First-principles data

Rh2PtSn (P4/mmm), neutral Pt-on-Rh antisite, 32-atom cell; r2SCAN; mean radial shift ⟨Δr⟩ of the defect's first neighbours (negative if inward) 0.013 Å; maximum host-atom displacement Δr$_{max}$ 0.032 Å
Zr$_{6}$RuBi$_{2}$ (P31m, no. 157), neutral Ru-on-Bi antisite defect, 27-site supercell; r2SCAN+SOC; DOS near E$_{F}$ (about ±0.4 eV) 0.918 states/eV per atom
Zr$_{2}$PtSi$_{2}$Ge (Pmn2$_{1}$, no. 31); PET-OMat-S (machine-learned potential); bulk elastic modulus 145 GPa
YScCSe(11$\bar{2}$0) slab (R3m, no. 160), slab thickness = 8.9 Å; HSE06; calculated minimum vertical band gap 1.335 eV